DFT results

Ta2NbWRu2 (Cmmm); GGA-PBEsol; V/N 15.8 Å³ per atom
CdAgRhH₆ (cadmium silver rhodium hydride) (F-43m, no. 216); sX-LDA; computed E_gap 2.86 eV
Rb5AuO2Te (P4/mmm); HSE06 hybrid DFT; computed smallest direct gap 2.402 eV
HfTa₂Nb₃N₆ (hafnium tantalum niobium nitride) (P-6m2, no. 187); r2SCAN meta-GGA; ρ_ph(300 K) in the ab plane 26.39 μΩ-cm; λ 0.224; mean free path of electrons at 300 K 11.97 nm
Rb₂Ag₂ThO₄ (rubidium silver thorium oxide) (C2/m, no. 12), keeping the Rb₂Na₂ThO₄ lattice; DD-r²SCANH; computed smallest direct gap 3.633 eV
NaBeSb (P63/mmc); HSE06 hybrid DFT; computed smallest direct gap 2.118 eV
GaAl₂N₃ (gallium aluminum nitride) (P-3m1, no. 164), at a pressure of 4 GPa; MS-PBEl; V/N 8.6 Å³ per atom
RbKMgH4 (I4mm), at 20 GPa; PBEsol+D4; V/N 10.7 Å³ per atom
Co₆ZnGaSi₄ (cobalt zinc gallium silicide) (P6/mmm, no. 191); GGA-PBEsol; net spin moment 0.07 μB/atom
Si₃C (P-3m1, no. 164), +1% [11-20] uniaxial strain; HSE06 hybrid DFT; V/N 14.7 Å³ per atom
Ni₃Si (nickel silicide) (Pm-3m, no. 221); GGA-PBEsol; formation energy from the elements -0.53 eV/atom [expt.: formation enthalpy = -148.5 kJ/mol, or -0.3848 eV/atom (L12)]
Ta-Pt-Al compound TaPtAl (F-43m, no. 216); EV93; signed birefringence (n_ε − n_ω) 0.000